We ran RPBE on rescaled PBEsol geometries on a free-standing 2.11 nm diameter [100] nanowire of CoAl (space group Pm-3m) (88 atoms per repeat, as Al44Co44) (remark: not checked against measurements) and found that its energy per atom relative to the bulk crystal at 0 K is 0.314 eV per atom and its surface excess energy based on nominal area at 0 K is 2.28 J/m^2.
When the tin-nitrogen pair (Sn_Ga–N_i) in wurtzite GaN (space group P6_3mc) (charge 0, C1 but nearly Cs symmetry, local vibrational mode: the highest of 4) is calculated with DFT-r2SCAN, the mode frequency (harmonic) is 985 cm-1, the ν̃_harm (¹⁴N → ¹⁵N at the defect's N) is 969 cm-1 and the harmonic wavenumber ν̃ with one nitrogen-14 atom 1.57 Å from the defect's nitrogen replaced by nitrogen-15 is 971 cm-1.